* amorphous mixed oxide of indium, gallium and zinc in the atomic proportions 10:1:1, O atom (bonded to 3 In and 1 Ga; 3.34 Å from the defect) at interstitial H (charge +1; as a hydroxyl; nearest metals In at 2.7 Å, In at 2.7 Å, In at 2.7 Å, In at 3.2 Å and In at 3.2 Å): HSE06 on r²SCAN geometries (remark: such values missed their lab check; a learned potential made the glass; the structure isn't a minimum in HSE06) ¹⁷O quadrupole coupling C_Q (eQV_zz/h) -2.98 MHz
* amorphous In-Ga oxide (In:Ga = 1:5), O atom (bonded to 3 Ga; to 4 Ga without the defect; 2.08 Å from the defect) at an O vacancy (charge 0; the missing O was bonded to 3 Ga; nearest metals Ga at 1.7 Å, Ga at 2.2 Å, Ga at 2.2 Å, Ga at 3.4 Å and Ga at 3.5 Å): LAK on r²SCAN geometries (remark: such values missed their lab check; a learned potential made the glass; includes a lasting rearrangement of the glass) ¹⁷O quadrupole coupling C_Q (eQV_zz/h) 5.07 MHz
* amorphous indium zinc oxide with an atomic In:Zn ratio of 5:1, O atom (bonded to 3 In and 1 Zn at 1.91 to 2.26 Å), undefected host, quenched structure no. 6: r2SCAN meta-GGA (remark: such values missed their lab check; a learned potential made the glass) ¹⁷O quadrupole coupling C_Q (eQV_zz/h) -1.83 MHz, electric field gradient asymmetry parameter 0.39
* amorphous indium zinc oxide with an atomic In:Zn ratio of 1:1, O atom (bonded to 2 In and 2 Zn at 2.05 to 2.12 Å), undefected host, quenched structure no. 5: r2SCAN meta-GGA (remark: such values missed their lab check; a learned potential made the glass) ¹⁷O quadrupole coupling C_Q (eQV_zz/h) -2.95 MHz, electric field gradient asymmetry parameter 0.72
* amorphous-phase In2O3, O atom (bonded to 4 In; 3.44 Å from the defect) at an O vacancy (charge 0; the missing O was bonded to 3 In; nearest metals In at 1.8 Å, In at 2.0 Å, In at 2.6 Å, In at 3.5 Å and In at 3.8 Å): r2SCAN meta-GGA (remark: such values missed their lab check; a learned potential made the glass; the structure isn't a minimum in HSE06) ¹⁷O quadrupole coupling C_Q (eQV_zz/h) -2.05 MHz, electric field gradient asymmetry parameter 0.76
* amorphous gallium zinc oxide with an atomic Ga:Zn ratio of 1:2, O atom (bonded to 2 Ga and 1 Zn; to 2 Ga and 2 Zn without the defect; 3.90 Å from the defect) at an O vacancy holding one H (charge -1; as H on metal; the missing O was bonded to 1 Ga and 3 Zn; nearest metals Zn at 1.3 Å, Ga at 1.7 Å, Zn at 2.0 Å, Zn at 2.1 Å and Zn at 3.2 Å): r2SCAN meta-GGA (remark: such values missed their lab check; a learned potential made the glass; it may ionize in a larger cell; metals trap two of the electrons, and in HSE06 such forms are almost never as stable as charge +1) ¹⁷O quadrupole coupling C_Q (eQV_zz/h) 4.71 MHz, electric field gradient asymmetry parameter 0.33
* amorphous gallium zinc oxide with an atomic Ga:Zn ratio of 5:1, O atom (bonded to 3 Ga and 1 Zn; to 2 Ga and 1 Zn without the defect; 3.37 Å from the defect) at an O vacancy with one H 2.1 Å away (charge -1; as H on metal; the missing O was bonded to 3 Ga; the metals nearest to the vacant site are Ga at 1.5 Å, Ga at 1.7 Å, Ga at 2.5 Å, Ga at 3.5 Å and Zn at 3.5 Å): r2SCAN meta-GGA (remark: such values missed their lab check; a learned potential made the glass; metals trap two of the electrons) ¹⁷O quadrupole coupling C_Q (eQV_zz/h) -2.79 MHz, electric field gradient asymmetry parameter 0.63
* amorphous In-Ga-Zn oxide (In:Ga:Zn = 3:1:2), O atom (bonded to 3 In and 1 Zn; 3.42 Å from the defect) at an O vacancy (charge +2; the missing O was bonded to 1 In, 2 Ga and 1 Zn; nearest metals Zn at 2.2 Å, Ga at 2.3 Å, Ga at 2.4 Å, In at 2.5 Å and Zn at 3.4 Å): r2SCAN meta-GGA (remark: such values missed their lab check; a learned potential made the glass) ¹⁷O quadrupole coupling C_Q (eQV_zz/h) -2.66 MHz, electric field gradient asymmetry parameter 0.59
* amorphous mixed oxide of indium, gallium and zinc in the atomic proportions 2:3:1, O atom (bonded to 2 In and 1 Ga; 3.10 Å from the defect) at an O vacancy (charge 0; the missing O was bonded to 2 In and 2 Ga; nearest metals In at 1.9 Å, Ga at 1.9 Å, Ga at 2.4 Å, In at 2.4 Å and In at 3.6 Å): r2SCAN meta-GGA (remark: such values missed their lab check; a learned potential made the glass) ¹⁷O quadrupole coupling C_Q (eQV_zz/h) 5.14 MHz, electric field gradient asymmetry parameter 0.12
* amorphous mixed oxide of indium, gallium and zinc in the atomic proportions 2:1:1, O atom (bonded to 1 In, 1 Ga and 1 Zn; 2.79 Å from the defect) at an O vacancy with one H 2.1 Å away (charge -1; as H on metal; the missing O was bonded to 2 In and 1 Ga; the metals nearest to the vacant site are Ga at 1.5 Å, In at 1.7 Å, In at 2.3 Å, Ga at 3.8 Å and In at 3.9 Å): r2SCAN meta-GGA (remark: such values missed their lab check; a learned potential made the glass; metals trap two of the electrons, and in HSE06 such forms are almost never as stable as charge +1) ¹⁷O quadrupole coupling C_Q (eQV_zz/h) 4.86 MHz, electric field gradient asymmetry parameter 0.50
* amorphous indium gallium oxide with an atomic In:Ga ratio of 1:2, O atom (bonded to 1 In and 2 Ga at 1.82 to 2.10 Å), undefected host, quenched structure no. 5: r2SCAN meta-GGA (remark: such values missed their lab check; a learned potential made the glass) ¹⁷O quadrupole coupling C_Q (eQV_zz/h) 6.12 MHz, electric field gradient asymmetry parameter 0.04
* amorphous gallium zinc oxide with an atomic Ga:Zn ratio of 2:1, O atom (bonded to 1 Ga and 2 Zn; 3.25 Å from the defect) at an O vacancy with one H 2.8 Å away (charge -1; as H on metal; the missing O was bonded to 2 Ga and 1 Zn; the metals nearest to the vacant site are Ga at 1.5 Å, Ga at 1.5 Å, Zn at 2.6 Å, Ga at 3.5 Å and Zn at 3.5 Å): HSE06 on r²SCAN geometries (remark: such values missed their lab check; a learned potential made the glass; metals trap two of the electrons) ¹⁷O quadrupole coupling C_Q (eQV_zz/h) 5.64 MHz
* amorphous indium zinc oxide with an atomic In:Zn ratio of 2:1, O atom (bonded to 3 In and 1 Zn; 2.92 Å from the defect) at an O vacancy (charge +2; the missing O was bonded to 4 In; nearest metals In at 2.3 Å, In at 2.4 Å, In at 2.5 Å, In at 2.8 Å and Zn at 3.4 Å): r2SCAN meta-GGA (remark: such values missed their lab check; a learned potential made the glass; the sign means little, as η is near 1) ¹⁷O quadrupole coupling C_Q (eQV_zz/h) 3.11 MHz, electric field gradient asymmetry parameter 0.99
* amorphous mixed oxide of indium, gallium and zinc in the atomic proportions 3:1:1, O atom (bonded to 1 In, 1 Ga and 2 Zn; 2.98 Å from the defect) at an O vacancy with one H 3.6 Å away (charge -1; as H on metal; the missing O was bonded to 3 In; the metals nearest to the vacant site are Ga at 1.7 Å, In at 1.7 Å, In at 2.3 Å, In at 3.1 Å and In at 3.1 Å): HSE06 on r²SCAN geometries (remark: such values missed their lab check; a learned potential made the glass; it may ionize in a larger cell; metals trap two of the electrons, and in HSE06 such forms are almost never as stable as charge +1) ¹⁷O quadrupole coupling C_Q (eQV_zz/h) -2.44 MHz
* amorphous indium zinc oxide with an atomic In:Zn ratio of 1:3, O atom (bonded to 1 In and 3 Zn; 3.68 Å from the defect) at an O vacancy (charge +2; the missing O was bonded to 1 In and 3 Zn; nearest metals Zn at 2.1 Å, Zn at 2.1 Å, In at 2.5 Å, Zn at 2.8 Å and In at 3.3 Å): r2SCAN meta-GGA (remark: such values missed their lab check; a learned potential made the glass) ¹⁷O quadrupole coupling C_Q (eQV_zz/h) -2.55 MHz, electric field gradient asymmetry parameter 0.61
* amorphous indium zinc oxide with an atomic In:Zn ratio of 1:5, O atom (bonded to 2 In and 2 Zn; 3.23 Å from the defect) at interstitial H (charge -1; as a hydroxyl; nearest metals Zn at 2.0 Å, Zn at 2.3 Å, Zn at 2.5 Å, Zn at 2.5 Å and Zn at 2.8 Å): HSE06 on r²SCAN geometries (remark: such values missed their lab check; a learned potential made the glass; it may ionize in a larger cell; metals trap two of the electrons, and in HSE06 such forms are almost never as stable as charge +1) ¹⁷O quadrupole coupling C_Q (eQV_zz/h) 2.57 MHz
* amorphous Ga2O3, O atom (bonded to 3 Ga; 2.37 Å from the defect) at an O vacancy holding two H (charge 0; as two H on metals; the missing O was bonded to 3 Ga; nearest metals Ga at 1.6 Å, Ga at 2.0 Å, Ga at 2.1 Å, Ga at 3.0 Å and Ga at 3.6 Å): LAK on r²SCAN geometries (remark: such values missed their lab check; a learned potential made the glass) ¹⁷O quadrupole coupling C_Q (eQV_zz/h) 5.05 MHz
* amorphous mixed oxide of indium, gallium and zinc in the atomic proportions 2:1:2, O atom (bonded to 1 In and 3 Zn; 3.97 Å from the defect) at an O vacancy holding one H (charge -1; as H on metal; the missing O was bonded to 3 In and 1 Ga; nearest metals Ga at 1.8 Å, In at 2.2 Å, In at 2.4 Å, In at 2.5 Å and Ga at 3.4 Å): HSE06 on r²SCAN geometries (remark: such values missed their lab check; a learned potential made the glass; it may ionize in a larger cell; metals trap two of the electrons, and in HSE06 such forms are almost never as stable as charge +1) ¹⁷O quadrupole coupling C_Q (eQV_zz/h) 1.28 MHz
* amorphous mixed oxide of indium, gallium and zinc in the atomic proportions 3:2:1, O atom (bonded to 1 In, 1 Ga and 1 Zn; 3.80 Å from the defect) at interstitial H (charge -1; as H on metal; nearest metals In at 1.8 Å, Ga at 2.0 Å, Zn at 2.0 Å, Ga at 2.8 Å and Ga at 3.1 Å): r2SCAN meta-GGA (remark: such values missed their lab check; a learned potential made the glass; usually not the lowest form at this charge) ¹⁷O quadrupole coupling C_Q (eQV_zz/h) 5.75 MHz, electric field gradient asymmetry parameter 0.72
* amorphous In-Zn oxide (In:Zn = 1:2), O atom (bonded to 3 In and 1 Zn; to 2 In and 1 Zn without the defect; 3.97 Å from the defect) at interstitial H (charge -1; as a hydroxyl; nearest metals In at 2.4 Å, Zn at 2.5 Å, Zn at 2.5 Å, In at 2.6 Å and Zn at 3.4 Å): r2SCAN meta-GGA (remark: such values missed their lab check; a learned potential made the glass; it may ionize in a larger cell; metals trap two of the electrons, and in HSE06 such forms are almost never as stable as charge +1; the sign means little, as η is near 1) ¹⁷O quadrupole coupling C_Q (eQV_zz/h) -1.66 MHz, electric field gradient asymmetry parameter 0.98
* amorphous mixed oxide of indium, gallium and zinc in the atomic proportions 2:1:3, O atom (bonded to 1 In, 1 Ga and 2 Zn; 2.50 Å from the defect) at an O vacancy holding two H (charge +2; as one H on metal and a hydroxyl; the missing O was bonded to 3 In and 1 Zn; nearest metals In at 2.1 Å, In at 2.1 Å, Zn at 2.5 Å, In at 2.6 Å and Zn at 3.2 Å): r2SCAN meta-GGA (remark: such values missed their lab check; a learned potential made the glass) ¹⁷O quadrupole coupling C_Q (eQV_zz/h) -1.97 MHz, electric field gradient asymmetry parameter 0.84
* amorphous Ga-Zn oxide (Ga:Zn = 1:5), O atom (bonded to 1 Ga and 3 Zn; 2.86 Å from the defect) at an O vacancy holding one H (charge +1; as H on metal; the missing O was bonded to 4 Zn; nearest metals Zn at 1.8 Å, Zn at 1.9 Å, Zn at 2.6 Å, Zn at 2.7 Å and Zn at 3.1 Å): r2SCAN meta-GGA (remark: such values missed their lab check; a learned potential made the glass) ¹⁷O quadrupole coupling C_Q (eQV_zz/h) 3.82 MHz, electric field gradient asymmetry parameter 0.67
* amorphous mixed oxide of indium, gallium and zinc in the atomic proportions 1:3:2, O atom (bonded to 2 Ga and 1 Zn; 3.14 Å from the defect) at an O vacancy (charge +2; the missing O was bonded to 3 Ga; nearest metals Ga at 1.9 Å, Ga at 2.1 Å, Ga at 2.4 Å, Ga at 3.3 Å and Ga at 3.3 Å): r2SCAN meta-GGA (remark: such values missed their lab check; a learned potential made the glass; includes a lasting rearrangement of the glass) ¹⁷O quadrupole coupling C_Q (eQV_zz/h) 5.53 MHz, electric field gradient asymmetry parameter 0.77
* amorphous In-Ga oxide (In:Ga = 2:1), O atom (bonded to 3 In and 1 Ga; 3.37 Å from the defect) at an O vacancy (charge +2; the missing O was bonded to 3 In; nearest metals In at 2.2 Å, In at 2.3 Å, In at 2.5 Å, In at 3.4 Å and In at 3.4 Å): LAK on r²SCAN geometries (remark: such values missed their lab check; a learned potential made the glass) ¹⁷O quadrupole coupling C_Q (eQV_zz/h) -3.42 MHz
* amorphous mixed oxide of indium, gallium and zinc in the atomic proportions 1:1:4, O atom (bonded to 1 In, 1 Ga and 2 Zn; 2.81 Å from the defect) at an O vacancy (charge 0; the missing O was bonded to 1 Ga and 2 Zn; nearest metals Ga at 1.5 Å, Zn at 1.7 Å, Zn at 2.2 Å, Zn at 3.1 Å and Zn at 3.2 Å): r2SCAN meta-GGA (remark: such values missed their lab check; a learned potential made the glass; the sign means little, as η is near 1) ¹⁷O quadrupole coupling C_Q (eQV_zz/h) -2.77 MHz, electric field gradient asymmetry parameter 0.91
* amorphous mixed oxide of indium, gallium and zinc in the atomic proportions 5:1:3, O atom (neighbours Ga at 1.83 Å (which has 4 O), In at 2.07 Å (6 O), In at 2.17 Å (4 O), In at 2.37 Å (6 O); 3.84 Å from the defect) at an O vacancy holding one H (charge -1; as H on metal; the missing O was bonded to 2 In and 2 Zn; nearest metals Zn at 1.7 Å, Zn at 2.0 Å, In at 2.3 Å, In at 2.4 Å and Ga at 3.5 Å): r2SCAN meta-GGA (remark: such values missed their lab check; a learned potential made the glass; it may ionize in a larger cell; metals trap two of the electrons, and in HSE06 such forms are almost never as stable as charge +1; the sign means little, as η is near 1) ¹⁷O quadrupole coupling C_Q (eQV_zz/h) 3.13 MHz, electric field gradient asymmetry parameter 0.92
* amorphous indium gallium oxide with an atomic In:Ga ratio of 1:1, O atom (of a hydroxyl; neighbours Ga at 1.91 Å (which has 5 O), Ga at 1.99 Å (5 O); H at 0.989 Å; 0.99 Å from the defect) at interstitial H (charge -1; as a hydroxyl; nearest metals In at 2.4 Å, Ga at 2.4 Å, Ga at 2.5 Å, Ga at 2.8 Å and Ga at 3.1 Å): r2SCAN meta-GGA (remark: such values missed their lab check; a learned potential made the glass; it may ionize in a larger cell; metals trap two of the electrons, and in HSE06 such forms are almost never as stable as charge +1) ¹⁷O quadrupole coupling C_Q (eQV_zz/h) -6.25 MHz, electric field gradient asymmetry parameter 0.26
* amorphous mixed oxide of indium, gallium and zinc in the atomic proportions 1:1:2, O atom (bonded to 2 In, 1 Ga and 1 Zn; 2.99 Å from the defect) at an O vacancy with one H 3.1 Å away (charge -1; as H on metal; the missing O was bonded to 1 In, 1 Ga and 2 Zn; the metals nearest to the vacant site are In at 1.7 Å, In at 2.1 Å, Zn at 2.2 Å, Ga at 2.7 Å and Zn at 3.2 Å): r2SCAN meta-GGA (remark: such values missed their lab check; a learned potential made the glass; metals trap two of the electrons, and in HSE06 such forms are almost never as stable as charge +1; includes a lasting rearrangement of the glass) ¹⁷O quadrupole coupling C_Q (eQV_zz/h) -2.73 MHz, electric field gradient asymmetry parameter 0.52
* amorphous indium gallium oxide with an atomic In:Ga ratio of 3:1, O atom (bonded to 4 In; 2.85 Å from the defect) at interstitial H (charge -1; as H on metal; nearest metals In at 1.8 Å, Ga at 2.1 Å, In at 2.7 Å, In at 2.9 Å and In at 3.3 Å): r2SCAN meta-GGA (remark: such values missed their lab check; a learned potential made the glass; usually not the lowest form at this charge) ¹⁷O quadrupole coupling C_Q (eQV_zz/h) -1.85 MHz, electric field gradient asymmetry parameter 0.69
* amorphous mixed oxide of indium, gallium and zinc in the atomic proportions 4:1:1, O atom (neighbours Ga at 1.92 Å (which has 5 O), Ga at 1.95 Å (3 O), In at 2.19 Å (6 O), In at 2.28 Å (6 O); 3.08 Å from the defect) at an O vacancy with one H 3.2 Å away (charge -1; as H on metal; the missing O was bonded to 2 In, 1 Ga and 1 Zn; the metals nearest to the vacant site are Ga at 1.5 Å, In at 1.9 Å, In at 2.1 Å, Ga at 3.7 Å and In at 3.8 Å): HSE06 on r²SCAN geometries (remark: such values missed their lab check; a learned potential made the glass; it may ionize in a larger cell; metals trap two of the electrons, and in HSE06 such forms are almost never as stable as charge +1; includes a lasting rearrangement of the glass) ¹⁷O quadrupole coupling C_Q (eQV_zz/h) 2.55 MHz, electric field gradient asymmetry parameter 0.70
* a-InGaZnO4 (cooling rate 3 K/ps), O atom (bonded to 1 In, 1 Ga and 2 Zn; 2.90 Å from the defect) at an O vacancy holding one H (charge +1; as H on metal; the missing O was bonded to 1 In, 1 Ga and 1 Zn; nearest metals Ga at 1.9 Å, Zn at 1.9 Å, In at 2.2 Å, Ga at 3.5 Å and Ga at 3.5 Å): LAK on r²SCAN geometries (remark: such values missed their lab check; a learned potential made the glass) ¹⁷O quadrupole coupling C_Q (eQV_zz/h) -1.21 MHz
* amorphous Ga-Zn oxide (Ga:Zn = 1:1), O atom (bonded to 2 Ga and 1 Zn; 3.56 Å from the defect) at interstitial H (charge +1; as a hydroxyl; nearest metals Zn at 2.2 Å, Ga at 2.3 Å, Zn at 2.4 Å, Zn at 2.6 Å and Ga at 2.6 Å): r2SCAN meta-GGA (remark: such values missed their lab check; a learned potential made the glass) ¹⁷O quadrupole coupling C_Q (eQV_zz/h) 6.39 MHz, electric field gradient asymmetry parameter 0.42